{"formula": "BaBF₅", "sg": "Pmn2₁, no. 31", "case": "point defect Al_B, substitution level 1/4", "xc": "PBEsol0", "theoretical largest energy gap near the Fermi level [eV]": 10.02, "theoretical HOMO-LUMO energy gap ΔEHL [eV]": 10.02}
{"formula": "Hf₈Ti₄Os₃Ru", "sg": "I4/mmm, no. 139", "xc": "BEEF-vdW", "mean density of states in a window of roughly ±0.4 eV centred on EF [states/eV per atom]": 1.154}
{"formula": "Ba₂P₇Br", "sg": "P2₁/m, no. 11", "case": "neutral point defect V_P (site 5 of 5), 40 atoms per supercell", "xc": "DD-r²SCANH", "remark": "doubtful", "theoretical largest energy gap near the Fermi level [eV]": 1.209}
{"formula": "hexagonal GaTe", "sg": "P63/mmc", "case": "Bi substituting for Ga, 1 in 16", "xc": "rev-vdW-DF2", "remark": "doubtful: it includes the strain energy of another functional's geometry", "substitution energy E_sub [eV]": 1.50}
{"formula": "KScS₂", "sg": "R3̄m, no. 166", "case": "point defect N_S, 5.56% N-doped", "xc": "HSE", "theoretical largest energy gap near the Fermi level [eV]": 2.850, "theoretical HOMO-LUMO energy gap ΔEHL [eV]": 0.000}
{"formula": "A15 Mo₃Sn", "sg": "Pm3̄n, no. 223", "case": "point defect Lu_Sn, substitution level 1/8", "xc": "r²SCAN+SOC", "substitution energy E_sub [eV]": 1.06}
{"formula": "(010)-oriented SrMgZn₂F₈ surface", "sg": "Cmmm, no. 65", "case": "7.0 Å thick", "xc": "vdW-DF3-opt1", "remark": "doubtful: it includes the strain energy of another functional's geometry", "specific surface energy [J m-2]": 0.52}
{"formula": "Ba2DySbO6", "sg": "Fm-3m", "xc": "r²SCAN", "ΔEf [eV/atom]": -2.94}
{"formula": "V₂CdCl₆", "sg": "C2/m, no. 12", "case": "sheet, layer count 2", "xc": "r²SCAN+rVV10", "remark": "not the ground state", "magnetization M [μB/atom]": 0.67}
{"formula": "(0001)-oriented Fe₃Pt surface", "sg": "R3̄m, no. 166", "case": "5.2 Å thick", "xc": "GGA-PBEsol", "magnetization M [μB/atom]": 2.17}
{"formula": "Ga4Al4TeSe3S4", "sg": "P3m1", "xc": "r²SCAN+D3(BJ)", "electron effective mass m* [m_e]": 0.52}
{"formula": "HfSnS₂Te₂", "sg": "P3̄m1, no. 164", "case": "neutral point defect V_S, 24-atom supercell, referenced to the pure elements", "xc": "HSE06+D3(BJ)", "remark": "doubtful: it includes the strain energy of another functional's geometry", "energy of formation [eV]": 2.16}
{"formula": "Pd₂CuSn", "sg": "P4/mmm, no. 123", "case": "neutral point defect Sn_Cu, 32 atoms per supercell", "xc": "r²SCAN", "mean outward displacement of first-shell atoms from the defect site [Å]": 0.055, "largest atomic shift in the host crystal [Å]": 0.176}
{"formula": "tetragonal PdS", "case": "point defect Li_Pd (site 3 of 3), substitution level 1/16", "xc": "r²SCAN", "unit-cell edge length a [Å]": 6.481, "unit cell dimension c [Å]": 6.660, "doped-site bond distance d_avg, averaged over the 4 nearest neighbours [Å]": 2.442, "ΔV_atom/V_atom [%]": 0.581}
{"formula": "In₇NP₆", "sg": "Imm2, no. 44", "case": "neutral point defect V_In (site 3 of 4), 28 atoms per supercell", "xc": "GGA-PBEsol", "total spin magnetic moment of the cell [Bohr magnetons]": 0.905, "maximum local spin moment [Bohr magnetons]": 0.522}
{"formula": "ZrSi₂C₃", "sg": "Pmm2, no. 25", "case": "neutral point defect V_C (site 4 of 4), 48-atom supercell, referenced to the pure elements", "xc": "DFT-LDA", "remark": "doubtful: it includes the strain energy of another functional's geometry", "energy of formation [eV]": 2.80}